Computed values

compound & case & theory & remark & E − E_ref (ref.: bulk monoclinic P21/c with isolated H2O at 0 K) [meV per cation] & relative energy of the parent bulk polymorph, referenced to bulk monoclinic P21/c [meV per cation] \\
\hline
slab model of the orthorhombic Pca21 HfO2 (100) surface (free-standing, 4 cation layers) & polar axis c, with 2 H2O taken up on each face per 25 Å² cell & r2SCAN on r2SCAN+rVV10 geometries & not checked against measurements & 27.0 & 61.7 \\
a free-standing (100) film of 8 cation layers cut from tetragonal (P42/nmc) Hf0.5Zr0.5O2 & indexed on a 3.6 × 3.6 × 5.2 Å cell, Hf and Zr in alternate planes, with 5 H2O taken up on each face per 37 Å² cell & one-shot HSE06 on r2SCAN+rVV10 orbitals and geometries & not checked against measurements & -48.7 & 125.5 \\